DFT results

Compound	System	Method	Remark	Result
low-density a-InGaZnO4 model with ρ = 5.53 g·cm⁻³	Zn atom (bonded to 4 O; 3.50 Å from the defect) at interstitial H (charge -1; as a hydroxyl; nearest metals Ga at 2.4 Å, Zn at 2.5 Å, Ga at 2.7 Å, In at 2.9 Å and Zn at 3.0 Å)	r²SCAN	not checked against measurements; a learned potential made the glass; metals trap two of the electrons, and in HSE06 such forms are almost never as stable as charge +1; includes a lasting rearrangement of the glass; without the cell's charged background, about 0.2 eV higher per unit of positive charge; with the core hole its sign may differ	Zn 1s binding energy shift in the initial-state approximation, relative to the Zn mean in the pristine film -0.06 eV; Zn 1s binding energy shift without final-state effects, relative to the same atom in the absence of the defect -0.05 eV
interstitial O solute at the asymmetric Σ75 CSL boundary (3 -4 0)/(2 -11 10) (misorientation angle 52.2°) in CsCl-structure NiAl	site ranked 45 of 141 from the most stable by a learned potential, 0.81 solute atoms per nm²	GGA-PBEsol	not checked against measurements	segregation energy relative to the most stable site in bulk NiAl (negative if bound) -0.86 eV
a-SiO2 with Pt(111) top and bottom electrodes	Pt atom (bonded to 1 O at 2.17 Å and 8 Pt at 2.63 to 2.93 Å; in the electrode's outer plane) in a stack	r2SCAN ΔSCF	atoms' shifts narrowly missed their lab check; one small model of the interface; the stack has a lower, rebuilt form	Pt 4f chemical shift from the mean binding energy in the electrode interior 0.04 eV
free pair of neutral helium and gold atoms	lowest electronic state found, relative to the separate atoms	scalar-relativistic r2SCAN	not checked against measurements	energy relative to the separated atoms at R = 1.4 Å 3.096 eV; energy relative to the separated atoms at R = 1.5 Å 2.071 eV; energy relative to the separated atoms at R = 1.6 Å 1.433 eV; energy relative to the separated atoms at R = 1.8 Å 0.753 eV; energy relative to the separated atoms at R = 2 Å 0.427 eV; energy relative to the separated atoms at R = 2.2 Å 0.245 eV
protolytic elimination of HCl from WOCl4 + CH3OH to form WO(CH3O)Cl3 in the gas phase	-	ωB97M-V//ωB97X-D3(BJ)	-	Eckart tunneling correction factor for the highest transition state at 100 °C 1; Eckart tunneling correction factor for the highest transition state at 200 °C 1; Eckart tunneling correction factor for the highest transition state at 300 °C 1; Eckart tunneling correction factor for the highest transition state at 400 °C 1
MgO	P substituting for O (P_O), charge +1, spin 1, about D3d symmetry, nucleus: O with 6 Mg at 2.10 to 2.16 Å, 2.96 Å from the atom with the most spin, mean of 6 alike	HSE06	-	local p-channel spin population (PAW-sphere projection) 0.063 electrons
clean C54-TiSi2(001)	O atom (in CO; bonded to C) of reacted CoCp(CO)2 (split into C5H5Co (on Si and Ti), CO (on Ti) and CO (on Si and Ti)), coverage 0.64 per nm²	r2SCAN+rVV10	the thin slab distorts; the surface is metastable, as it has a lower form; other products may be lower	O–C bond length 1.15 Å; height above the topmost non-hydrogen atom of the adsorbate-free surface 3.1 Å
monoclinic HfO2 (P21/c)	clamped to the polar phase's (101) plane at +3% biaxial strain, in its own lowest orientation	r2SCAN+rVV10	-	mean Born dynamical charge of Hf 5.16 e; mean Born dynamical charge of O -2.58 e